Computed values

compound; system; functional; remark; mean nearest-neighbour distance of tellurium [Å]; shortest bond length around Te [Å]; maximum Te–ligand bond length [Å]; magnitude of the Te off-centring from the lattice site [Å]; average nearest-neighbor distance of the replaced atom in the undoped crystal [Å]
InAlP2:Te (space group P-4m2) with Te substituting 3.12% of P, [Te_P] = 6.8×10²⁰ cm⁻³; ordered alloy, periodic array of neutral dopants, at the undoped r2SCAN lattice, site symmetry mm2; r²SCAN; not checked against measurements; 2.759; 2.684; 2.834; 0.04; 2.463